{"formula": "Cu₂ZnSiSe₃S", "sg": "P1, triclinic", "xc": "DFT (r2SCAN)", "G [GPa]": 33, "Young's modulus (Y) [GPa]": 87}
{"formula": "Ti₃C₂N", "sg": "P-3m1, trigonal", "xc": "DFT (r2SCAN)", "G [GPa]": 212, "Young's modulus (Y) [GPa]": 506}
{"formula": "Y₃CoO₆", "sg": "Cmc2₁, orthorhombic", "xc": "DFT (r2SCAN)", "G [GPa]": 60, "Young's modulus (Y) [GPa]": 158}
{"formula": "HfVW", "sg": "Cmcm", "xc": "DFT (r2SCAN)", "G [GPa]": 51, "Young's modulus (Y) [GPa]": 140}